First-principles data

Formula & System & Functional & Energy of mixing from In4Se3S and In4Te3S as such sheets [meV/atom] \\
\hline
In8S2Se3Te3 & two-dimensional (2D) nanosheet & HSE06 & 0.284 \\